intermetallic NiAl [Pm-3m, #221], P_{i} migration, in 1 bar PH3 + 1 bar H2, dilute limit assumed, compound phases excluded by PBEsol + harmonic transition-state theory on rescaled r2SCAN geometries and vibrations (remark: not checked against measurements) -> common logarithm of the permeability coefficient in atoms per metre per second at 100 °C -29.6, common logarithm of the permeability coefficient in atoms per metre per second at 400 °C -6.1, common logarithm of the permeability coefficient in atoms per metre per second at 800 °C 4.9
second transition state in the aqueous cleavage of the Si-O bond of Si(CH3)3-OSiH3 (a cluster model of a low-k organosilicate) by NH2O⁻, 3 further explicit waters, etchant at 1 mol/L, associative path; at this point: Si-O breaks by B3LYP-D4/C-PCM -> Si-O bond distance (bond to the leaving group) 2.332 Å, magnitude of the unstable-mode frequency 89 cm^-1
gas-phase reaction [Sc(iPr)3]2 → 2 Sc(iPr)3 by a collision-limit estimate on ωB97M-V//PBE0-D3(BJ) (remark: not checked against measurements) -> upper limit of log10 k∞ (k∞ in s⁻¹) at 200 °C 0.3, upper limit of log10 k∞ (k∞ in s⁻¹) at 300 °C 3.9, upper limit of log10 k∞ (k∞ in s⁻¹) at 400 °C 6.5
clean Rh(111), F atom (bonded to 3 Rh of the surface; one of 2 alike) of reacted XeF2 (split into Xe (on Rh) and 2 × F (on Rh)), coverage 1.01 × 10¹⁴ cm⁻² by r2SCAN+rVV10 (remark: other products may be lower) -> min. F-Rh bond length (to surface) 2.22 Å, longest F–Rh(surf) bond length 2.24 Å, Δz above the uppermost heavy atom of the adsorbate-free surface 1.6 Å
W [Im-3m], Al migration by the vacancy mechanism, path: the lowest for long-range travel, on W's site, paired with a vacancy of W by RPBE (remark: the same calculation in PBEsol missed its lab check) -> ΔP_min, lowest principal value of the transition-state elastic dipole tensor less the orientational average of the ground-state one (P > 0 for expansion) -3.5 eV, middle principal value of the elastic dipole difference between the transition state and the orientational average of the ground state, positive for expansion 3.4 eV, largest principal value of the saddle-point elastic dipole tensor relative to the orientationally averaged ground-state dipole tensor (positive for lattice expansion) 5.5 eV
Si, Sn–vacancy pair (Sn_{Si}–Vac_{Si}), charge -1, spin 1/2, about C2h symmetry, nucleus: Si with 3 Si at 2.34 to 2.40 Å and 1 Sn at 2.84 Å, with the most spin, mean of 4 alike by DD-PBE0 on HSE06 geometries (remark: sensitive to the k-mesh) -> Voronoi spin population of the atom 0.146 electrons
the first intermediate in the aqueous cleavage of the Si-Si bond of Si(OH)3-SiH2OH (a cluster model of silicon) by HF2⁻, 3 further explicit waters, etchant at 1 mol/L, associative path; at this point: adduct by B3LYP-D4/C-PCM -> internuclear distance of the scissile Si–Si bond to the leaving group 2.361 Å, new-bond length d(Si–F) 1.788 Å, angle of the new bond relative to the bond to the leaving group 88 degrees
the gas-phase dissociative electron attachment e⁻ + SCl3 → SCl2⁻ + Cl by CCSD(T)//ωB97X-D3(BJ) (remark: not checked against measurements) -> thermodynamic threshold (T = 0 K) -1.40 eV
gas-phase dissociation YMe3⁻ → YMe2⁻ + CH3 by ωB97M-V//ωB97X-D3(BJ) (remark: not checked against measurements) -> reaction energy for dissociation at 0 K 2.62 eV
lutetium gold silicide LuAuSi [P-6m2, #187], r²SCAN geometry by DFT (PBEsol) -> resistivity–mean free path product for transport along a, constant-λ approximation 53.4 ×10⁻¹⁶ Ω m², ρ₀λ product along c (constant mean free path approximation) 62.1 ×10⁻¹⁶ Ω m², product of bulk resistivity and electron mean free path ρ0λ (constant λ, conductivity averaged over directions) 56.0 ×10⁻¹⁶ Ω m²
a-In–Ga–Zn–O with cation ratio In:Ga:Zn = 1:3:6, O atom (neighbours Zn at 1.85 Å (which has 3 O), Zn at 1.90 Å (4 O), Zn at 1.94 Å (4 O); 2.64 Å from the defect) at an O vacancy holding one H (charge +1; as H on metal; the missing O was bonded to 1 In, 1 Ga and 1 Zn; nearest metals Ga at 2.0 Å, Zn at 2.3 Å, In at 2.7 Å, Zn at 3.3 Å and Zn at 3.5 Å) by LAK on r2SCAN geometries (remark: such values missed their lab check; a learned potential made the glass; includes a lasting rearrangement of the glass) -> ¹⁷O C_Q 3.74 MHz, EFG asymmetry parameter η 0.84
amorphous SiO2 with a surface Si-CH3 density of 4.1 nm⁻², Cl atom (bonded to Hf; Cl-Hf 2.40 Å; one of 2 alike) of intact adsorbed HfCl4, coverage 0.69 × 10¹⁴ cm⁻² by r2SCAN ΔSCF on r2SCAN+rVV10 geometries (remark: its lab check passed, but had no case like this; one small patch, and a learned potential made the glass; at best metastable, as a reacted form is lower) -> Cl 2p3/2 core-level binding energy (CLBE, from the surface's pre-adsorption vacuum level, aligned to one measured peak) 203.19 eV
amorphous Si3N4 surface with 4.3 F/nm² and 4.3 NH/nm², etch step (*N)2SiF2 + HF(g) + HF(g) → (*N)SiF3 + *NH + HF(g) (HF breaking the Si-N back bond, with a second HF as the proton's relay; once the site has reacted with 1 HF), Si center, neighbors before reaction F (1.58 Å), F (1.58 Å), N (1.72 Å) and N (1.74 Å), scission of the 1.72 Å bond, 1.16 nm² cell by HSE06-D3(BJ)//r2SCAN+rVV10 (remark: not checked against measurements; one patch of a glass that a learned potential made; one site of one small amorphous model; the surface is metastable, as it has a lower form) -> coadsorption energy E_coads of both reactant molecules (negative = bound) -0.90 eV, ΔEr for the most favorable site identified (isolated reactants → isolated products) -1.38 eV
substitutional silicon on an molybdenum site in a-MoN, mean of the per-site values by PBEsol on r2SCAN geometries (remark: not checked against measurements; a learned potential made the glass) -> ΔE_sub, reference: bulk Si, bulk Mo 0.49 eV
Sc-substituted wurtzite AlN (16.7% of all cation sites) with substitution limited to every second c-plane cation layer, no external stress, supercell composition Al40Sc8N48, one polar domain by r2SCAN+rVV10 -> frozen-ion piezoelectric stress coefficient e33 -0.49 C m⁻², piezoelectric tensor component e33, internal-displacement contribution 2.31 C m⁻², clamped-ion elastic constant C33 416 GPa
a-In–Ga–Zn–O with cation ratio In:Ga:Zn = 2:3:1, Ga atom (bonded to 4 O; 3.43 Å from the defect) at an O vacancy holding one H (charge +1; as H on metal; the missing O was bonded to 1 In, 2 Ga and 1 Zn; nearest metals Ga at 2.0 Å, Ga at 2.2 Å, Zn at 2.2 Å, In at 2.6 Å and Ga at 2.9 Å) by r2SCAN meta-GGA (remark: not checked against measurements; a learned potential made the glass; includes a lasting rearrangement of the glass; without the cell's charged background, about 0.2 eV higher per unit of positive charge; with the core hole its sign may differ) -> initial-state Ga 1s core-level binding energy shift relative to the Ga average in the defect-free film -0.14 eV, Ga 1s binding energy shift in the initial-state approximation, relative to the same atom without the defect 0.15 eV